[HSE06-D3(BJ)//r2SCAN+rVV10] OH-terminated amorphous HfO2 (6.7 OH/nm²), reaction O-H* + O-Hf(NEtMe)3* → (O)2Hf(NEtMe)2* + HNEtMe (later ligand exchange; following O-H* + Hf(NEtMe)4 → O-Hf(NEtMe)3* + HNEtMe; the grafted Hf is bonded to two O and one OH of the surface), 1.19 nm² cell (remark: r2SCAN+rVV10 missed its lab check on barriers; one patch of a glass that a learned potential made): energy barrier measured from the start of the path = 0.28 eV, ΔE‡_rev (adsorbed products) = 0.39 eV
[rev-vdW-DF2] the reaction Ir(MeCp)* + O* → Ir(cyclo[C(CH2)CHCHCHCH])* + OH* on Ir(111) (remark: this method puts whole depositions too far uphill): energy of reaction with all species adsorbed separately = 0.37 eV
[LAK with a full core hole on r2SCAN geometries] In-Ga-Zn oxide (amorphous, 4:2:3 metal atomic ratio), O atom (neighbours Zn at 1.87 Å (which has 4 O), Zn at 1.99 Å (4 O), In at 2.03 Å (4 O)), defect-free, quenched sample 3, 1 eV broadening, energy scale calibrated to ZnO's measured peak (remark: not checked against measurements; a learned potential made the glass): peak absorption cross section at the oxygen K edge (1st peak out of 4) = 0.84 Mb, peak absorption cross section at the oxygen K edge (2nd peak out of 4) = 0.71 Mb, oxygen K-edge X-ray absorption cross section at peak 3 of 4 = 0.70 Mb, cross section at the 4th of 4 maxima in the O K-edge XANES = 0.42 Mb
[LAK on r2SCAN geometries] amorphous InGaZnO4 of low density (4.75 g/cm³), In atom (neighbours O at 2.01, 2.07, 2.14, 2.16 and 2.36 Å; nearest metal Ga at 3.29 Å; 4.99 Å from the defect) at an O vacancy (charge +1; the missing O was bonded to 1 In and 2 Ga; nearest metals Ga at 1.9 Å, In at 2.2 Å, Ga at 2.6 Å, Zn at 3.2 Å and Zn at 3.3 Å) (remark: not checked against measurements; a learned potential made the glass; the isotropic part lacks core polarization; this form is never the stable one in HSE06): ¹¹⁵In Fermi contact hyperfine coupling = 144 MHz, ¹¹⁵In A-tensor principal value (smallest by absolute value) = 140 MHz, ¹¹⁵In hyperfine coupling tensor principal component (intermediate in magnitude) = 140 MHz, ¹¹⁵In A-tensor principal value (largest by absolute value) = 152 MHz
[ωB97M-V//ωB97X-D3(BJ)] gas-phase dissociation TiCpBr2⁻ → TiBr2⁻ + Cp (remark: not checked against measurements; a ground state's spin is unsure): dissociation energy at 0 K = 4.27 eV
[scalar-relativistic r2SCAN] free pair of neutral hydrogen and molybdenum atoms, lowest electronic state found, classical scattering by the repulsive part of the potential, by centre-of-mass energy (remark: not checked against measurements): cross section for momentum transfer at an energy of 100 eV = 1.09 Å², cross section for momentum transfer at an energy of 300 eV = 0.513 Å², cross section for momentum transfer at an energy of 1000 eV = 0.173 Å², cross section for momentum transfer at an energy of 3000 eV = 0.0544 Å²
[transition-state theory on r2SCAN+rVV10 (no better than guessing on published processes)] bare TiN(100) against amorphous SiO2 terminated by 4.1 OH per nm², initial uptake of tetrakis(dimethylamido)molybdenum after the inhibitor (dimethylamino)trimethylsilane (100 Pa; a layer with a one-molecule gap in each cell wherever it stays), precursor at 10 Pa (remark: this method missed its lab check on sticking probabilities; first steps on ideal surfaces, not a film's selectivity; one patch of a glass that a learned potential made; the slab has a lower form; this approach missed its lab check on selectivity; uptake on SiO2 is rough; uptake on TiN(100) may be too high): log10 of the uptake rate on TiN(100) over that on SiO2 at 150 °C = 13.0, log10 of the uptake rate on TiN(100) over that on SiO2 at 250 °C = 12.2
[PBE0-D3(BJ)//ωB97X-D3(BJ)] gas-phase dissociative ionization e⁻ + Ir(EtCp)2 → Ir(EtCp)⁺ + EtCp + 2 e⁻ (remark: not checked against measurements): 0 K thermochemical limit for the reaction = 10.81 eV
[r2SCAN meta-GGA] sulfur at the Σ19 (331)[1-10] symmetric tilt grain boundary in face-centered cubic copper, substituting for Cu on the boundary plane, one solute atom per 1.11 nm² (remark: this method missed its lab check): energy of the segregated solute minus that of the solute on a substitutional site in bulk Cu = -0.64 eV
[PBE0-D3(BJ) on r2SCAN+rVV10 geometries] a-SiOCN (11 at.% H, Si40O40N18C10H14 supercell), one Cl2 molecule (remark: not checked against measurements; the glass is a bond-switching model; for the intact gas, which may also react with the glass): solution energy E_sol at the lowest-energy site (gas-phase reference, negative = bound, median over 5 simulation cells) = -0.58 eV
[r2SCAN with HSE06 band edges] zincblende Ge0.5Si0.5 (#216), aluminum interstitial, in the growth that favours it most, with chemical potentials relative to the elements of 0 eV for Al (remark: a lower state may be missing; the defect may not keep this charge in a larger cell; not checked against measurements): charge-state +2 formation energy (E_F at the VB maximum) = 2.62 eV
[HSE06 hybrid DFT] Si dangling bond (three C back bonds) near the interface of SiO2 with the polar faces of 4H-SiC, 0.8 Å into the 4H-SiC from interface 1, the Si face, (0001), of 4H-SiC against SiO2, total charge 0, reaction: Si-H + H2O → Si-OH + H2 (remark: one path at one site in one model; not checked against measurements): initial-state energy relative to the isolated neutral passivated site and gas-phase H2O = -0.18 eV, transition state (TS) energy with the non-interacting neutral passivated defect and H2O gas molecule as the reference = 1.89 eV, final-state energy E_FS measured from the neutral passivated site and gas-phase H2O at infinite separation = -0.18 eV
[DD-PBE0 on HSE06 geometries] α-quartz silica (#154), silicon-site arsenic neighboring silicon-site carbon, charge 0, spin 1/2, about C1 symmetry, nucleus: O with 1 C at 1.39 Å and 1 Si at 1.66 Å, 3.94 Å from the atom with the most spin (remark: this charge is never the stable one): isotropic hyperfine parameter a for ¹⁷O = -4.59 MHz, uniaxial hyperfine constant b of the oxygen-17 nucleus (A∥ = a + 2b) = -5.85 MHz, ¹⁷O quadrupolar coupling constant C_Q = -10.1 MHz, net unpaired spin inside the atomic Voronoi polyhedron = 0.030 electrons
[r2SCAN-D4/SMD//B3LYP-D4] the aqueous oxidation of the Ge-Si bond of Ge(SiH3)2(OH)-SiH3 (a cluster model of SiGe) by peracetic acid, 3 further explicit waters, etchant at 1 mol/L, multistep oxidation (remark: this method missed its lab check): Gibbs free energy of association of the separated reactants into the reactant complex at 25 °C = 14.9 kJ/mol, G(intermediate) − G(separated reactants) with the bond still intact at 25 °C = 42.2 kJ/mol, Gibbs energy of the second transition state relative to the separated reactants (Ge-O forms, Ge-Si breaks and O-O breaks, 25 °C) = 34.4 kJ/mol, ΔG of the product complex vs. separated reactants (25 °C) = -414.3 kJ/mol
[rev-vdW-DF2//r2SCAN+rVV10] CF adsorbed on bare Si(100), with buckled dimers (p(2×2)), coverage 0.85 per nm², intact (remark: the same calculation in r2SCAN+rVV10 missed its lab check; at best metastable, as a reacted form is lower in r2SCAN+rVV10): adsorbate binding energy E_b (more negative = stronger binding) = -3.40 eV
[HSE06 + transition-state theory with r2SCAN prefactors] V_O defect in amorphous In-Ga oxide, In/Ga = 1/2, 180-atom sample no. 5 (remark: a learned potential made the glass; not checked against measurements): log10 of the defect diffusion coefficient in cm²/s at 100 °C, with the Fermi level at the CBM and trapping at charge 0 = -16.5, log10 of the defect diffusion coefficient in cm²/s at 200 °C, with the Fermi level at the CBM and trapping at charge 0 = -13.4, log10 of the defect diffusion coefficient in cm²/s at 300 °C, with the Fermi level at the CBM and trapping at charge 0 = -11.4, log10 of the defect diffusion coefficient in cm²/s at 400 °C, with the Fermi level at the CBM and trapping at charge 0 = -10.0
[PBEsol + Boltzmann transport with a constant relaxation time] half-Heusler LiInSn, r2SCAN structure (remark: the same calculation in r2SCAN missed its lab check on Hall coefficients for a constant mean free path): 295 K ordinary Hall coeff. (low field, − for electrons, + for holes) = -39.5 ×10⁻¹⁰ m³/C
[HSE06 hybrid DFT] monoclinic zirconia, oxygen-site carbon neighboring oxygen-site nitrogen, in its lowest form at each charge (remark: not checked against measurements): defect relaxation volume in charge state +3 at E_F = E_VBM = 5.5 Å3, defect relaxation volume in charge state +3 at E_F = E_CBM = 3.8 Å3, slope of defect formation energy vs. (001) biaxial tensile strain, charge state +3, Fermi level at VBM = -49 meV/%, strain sensitivity of the charged-state formation energy at the VBM, q = +3, uniaxial tensile stress along [100], signed per unit tensile strain = 36 meV/%
[DLPNO-CCSD(T)/CBS//B3LYP-D4 plus ωB97M-V/SMD solvation] the aqueous cleavage of the Ge-O bond of GeH3-OH by H2O2 (keeping its O-O bond), 3 further explicit waters, etchant at 1 mol/L, associative path (remark: this method missed its lab check): Gibbs free energy of association of the separated reactants into the reactant complex at 25 °C = 23.8 kJ/mol, free energy of TS1 with respect to the isolated reactants at 25 °C (Ge–O formation with 4 H transfers) = 110.8 kJ/mol, ΔG(INT) vs. separated reactants (adduct, 25 °C) = 35.0 kJ/mol, ΔG of the product complex vs. separated reactants (25 °C) = 25.9 kJ/mol
[PBEsol ΔSCF on r2SCAN+rVV10 geometries] (010)-oriented β-Ga2O3 with a hydroxylated surface (terminal OH: 5.8 × 10¹⁴ cm⁻², bridging OH: 5.8 × 10¹⁴ cm⁻²), S atom (in C2H5S; bonded to C, and to Ga of the surface; accepting an H bond from O) of the adsorbed product of the step OH* + EtSH → SEt* + H2O, coverage 0.73 per nm² (remark: its lab check passed, but had no case like this; the product may have lower forms): S 2p3/2 core ionization energy (relative to the vacuum level of the surface with no adsorbate, calibrated using one experimental peak) = 166.90 eV
[RPBE] O₂Ge-back-bonded Ge dangling bond near the GeO2/Ge(001) interface of model 2, 1.1 Å into the amorphous GeO2 from interface 1, total charge 0, reaction: Ge• + H2O → Ge-OH + H (remark: one path at one site in one model; the released atom ends up bonded, not free; an end point may not be fully relaxed; more than one step, with one saddle converged; not checked against measurements): ΔE_TS vs. DB⁰ + H2O(g) = 2.23 eV
[HSE06 on r2SCAN geometries] amorphous In-Ga-Zn oxide (In:Ga:Zn = 4:1:1), O atom (bonded to 2 In, 1 Ga and 1 Zn; 3.87 Å from the defect) at interstitial H (charge -1; as H on metal; nearest metals In at 1.7 Å, In at 2.1 Å, In at 3.1 Å, Ga at 3.2 Å and Ga at 3.4 Å) (remark: such values missed their lab check; a learned potential made the glass; usually not the lowest form at this charge): ¹⁷O QCC (C_Q) = 2.47 MHz
[r2SCAN+rVV10] a single Mo adatom on Ta(110) with Si in a quarter of its top layer (remark: not checked against measurements; a lower route may have been missed; the added element's arrangement is assumed): E_a for exchange with a surface atom = 1.042 eV
[r2SCAN meta-GGA] a-InZnO (In:Zn = 1:3), O atom (bonded to 1 In and 3 Zn; to 4 Zn without the defect; 3.60 Å from the defect) at an O vacancy (charge +2; the missing O was bonded to 1 In and 3 Zn; nearest metals In at 2.1 Å, Zn at 2.3 Å, Zn at 2.7 Å, Zn at 3.1 Å and Zn at 3.2 Å) (remark: not checked against measurements; a learned potential made the glass; without the cell's charged background, about 0.2 eV higher per unit of positive charge; with the core hole its sign may differ): initial-state ΔBE(O 1s) vs. the O mean in the defect-free film = 0.44 eV, initial-state O 1s core-level shift (CLS) from the same atom's binding energy in the pristine structure = -0.21 eV
[B2GP-PLYP-D3(BJ)//ωB97X-D3(BJ)] the gas-phase dissociative ionization e⁻ + MoO2Cl2(OMe2) → MoO2Cl(OMe2) + Cl⁺ + 2 e⁻ (remark: not checked against measurements): 0 K thermochemical limit for the reaction = 16.62 eV
[HISS] interstitial O near the orthorhombic HfO2(100)/amorphous SiO2 interface, 6.2 Å into the amorphous SiO2 from interface 2, bonded to 2 Si at charge 0, bonded to 2 Si at charge -2 (remark: one site in one model; a metastable level in HSE06; the defect moves or rebonds away from this site; its depth differs with its charge; the same calculation in HSE06 missed its lab check): ε(0/-1) − E_VBM (orthorhombic HfO2) = 3.85 eV, ε(-1/-2) − E_VBM (orthorhombic HfO2) = 3.22 eV
[harmonic transition-state theory on r2SCAN+rVV10//rev-vdW-DF2] SiF3I_ad → SiF2I_ad + F_ad on PtSi (011) (Si-terminated, axes b < a < c) (remark: the same calculation in rev-vdW-DF2 missed its lab check on barriers; further bonds break past the saddle): log10(k_1/s⁻¹), forward step, T = 200 °C = 3.5, log10(k_1/s⁻¹), forward step, T = 300 °C = 5.2, log10(k_1/s⁻¹), forward step, T = 400 °C = 6.3, log10 k_b (s⁻¹ per site, unit coverages) at 300 °C = -6.8, log10 of the reactive sticking coefficient at 300 °C = -7.9
[a collision-limit estimate on CCSD(T)//PBE0-D3(BJ)] the gas-phase reaction NbF5(PMe3) → NbF5 + PMe3 (remark: not checked against measurements): log10 of the upper limit to the high-pressure-limit rate constant (s⁻¹) at 200 °C = 4.8, log10 of the upper limit to the high-pressure-limit rate constant (s⁻¹) at 300 °C = 7.0, log10 of the upper limit to the high-pressure-limit rate constant (s⁻¹) at 400 °C = 8.5
[HSE06 hybrid DFT] rutile titanium dioxide, hydrogen interstitial neighboring a hydrogen interstitial, charge +1, spin 1/2, about C1 symmetry, nucleus: Ti with 6 O at 1.87 to 2.03 Å, 2.87 Å from the atom with the most spin (remark: hardly checked against measurements for such a metal; this charge is never the stable one; much of the isotropic part may be the PAW potential's error; the orbital term is left out, and may be large): principal titanium-47 hyperfine parameter closest to zero = -0.28 MHz, principal value of A(⁴⁷Ti) with the second-largest magnitude = 1.90 MHz, largest-magnitude principal value of the ⁴⁷Ti hyperfine tensor = 3.73 MHz, core spin-polarisation contribution to the ⁴⁷Ti Fermi contact term = 4.51 MHz
[optB88-vdW//r2SCAN+rVV10] model native oxide of Cu: Cu2O(100), bridging OH coverage 5.6 per nm², reaction [C6H6N]* + HfCl4 → Cl* + [C6H6N]HfCl3 at a full inhibitor layer of aniline (bound by aniline + OH* → C6H6N* + H2O; 4.2 per nm²), less one molecule per cell,, 1.43 nm² cell (remark: not checked against measurements; a surface atom is drawn up, over an unknown barrier): overall energy change of reaction from isolated reactants to isolated products = 0.52 eV
[HSE06 ΔSCF on r2SCAN+rVV10 geometries] hexagonal La2O3(0001) hydroxylated to 10.0 OH groups/nm², S atom (in C2H5S; bonded to C, and to 2 La of the surface; accepting an H bond from O) of the adsorbed product of the step OH* + EtSH → SEt* + H2O, coverage 0.83 per nm² (remark: its lab check passed, but had no case like this; one of several forms of this termination; the surface is metastable, as it has a lower form; the product may have lower forms; a little less sure, as it converged slowly): S 2p3/2 core ionization energy (relative to the vacuum level of the surface with no adsorbate, calibrated using one experimental peak) = 165.05 eV
[ωB97M(2)//PBE0-D3(BJ)] gas-phase reaction PCl2(NMe2) → PCl2 + NMe2 (remark: not checked against measurements): DH_298 (bond dissociation enthalpy) = 312.5 kJ/mol